When Au vacancy in AuAsO4 (space group C2/c) is calculated with r²SCAN with HSE06 band edges, the zero phonon line (hole capture at charge 0) is 1.94 eV and the relaxation energy (hole capture at charge 0) is 1.56 eV.
When Sr substituting for K in potassium hexaiodotellurate (space group P21/c) (equilibrated with the crystal's decomposition phases) is calculated with r²SCAN+rVV10 with HSE06 band edges (remark: further charges may be stable), the formation energy with Fermi level at valence band top (charge +1) is -0.71 eV, the formation energy with Fermi level at valence band top (charge 0) is 0.67 eV and the formation energy with Fermi level at valence band top (charge -1) is 2.97 eV.
We ran HSE06 hybrid DFT on P substituting for S in RbKS (space group Pnma) and found that its transition level above valence band (+2/0) is 0.93 eV, its transition level below conduction band (+2/0) is 2.48 eV, its transition level above valence band (0/-1) is 2.13 eV and its transition level below conduction band (0/-1) is 1.28 eV.
When the (10-11) surface of Ca3(PO4)2 (space group R-3m) (ending in half a plane of Ca over Ca and O, from the bulk band edges) is calculated with r2SCAN meta-GGA, the electron affinity is -0.81 eV.
When Si migration by the interstitial mechanism in GaN (wurtzite, charge +4) is calculated with CCSD(T) embedded in RPA+ (remark: In r2SCAN another form that isn't compact lies up to 0.1 eV below the one that the barrier counts from; this method missed its lab check), the migration barrier (within the (0 0 1) plane) is 2.01 eV.
We ran r²SCAN with HSE06 band edges on a Sr monovacancy in Sr3CaO4 (space group Cmmm) (Wyckoff site 2a, x = 0, y = 0, z = 0) (remark: further charges may be stable) and found that its zero phonon line (electron capture at charge -1) is 3.66 eV, its relaxation energy (electron capture at charge -1) is 0.81 eV, its mean phonon energy (electron capture at charge -1) is 42 meV, its lower bound on the Huang Rhys factor (electron capture at charge -1) is 19.4, its classical barrier to nonradiative capture (electron capture at charge -1) is 2.50 eV and its emission peak if radiative (electron capture at charge -1) is 2.85 eV.
When Ni substituting for Sc in Sc3GaO6 (space group R-3) is calculated with HSE06 hybrid DFT, the transition level above valence band (-1/-2) is 5.38 eV and the transition level below conduction band (-1/-2) is 0.88 eV.
When CdGa4Sb4Se (space group R3m) is calculated with r²SCAN+rVV10 with HSE06 band edges, the p type limit above valence band is -0.47 eV and the n type limit below conduction band is -0.04 eV.